We ran r²SCAN+rVV10 on As1 Ba2 Bi1 Ca2 O1 (space group I4mm, tetragonal) (at 300 K) and found that its κ_ph is 2.8 W/m-K, its phonon thermal conductivity of the isotopically pure crystal is 2.8 W/m-K, its lattice thermal conductivity κ_L for 100 nm grains is 1.8 W/m-K, its lattice component of thermal diffusivity is 2.0 mm²/s, its C_V/V is 1.36 MJ/(m³ K) and its specific-heat-weighted anharmonic phonon linewidth in percent of frequency is 2.6.
We ran r²SCAN on ZnAl2Se2S2 (space group C2) and found that its highest longitudinal-optic (LO) polar mode frequency is 470 cm^-1.
When melilite-type Er2Be2GeO7 (at 600 K) is calculated with r²SCAN, the frequency at 50% cumulative lattice thermal conductivity is 51 cm^-1 and the frequency at 90% cumulative lattice thermal conductivity is 321 cm^-1.
We ran r²SCAN on Mg6HfO8 (space group Fm-3m) and found that its one-dimensional rms displacement of Mg atoms at 0 K is 0.051 Å, its one-dimensional rms displacement of Hf atoms at 0 K is 0.027 Å and its one-dimensional rms displacement of O atoms at 0 K is 0.052 Å.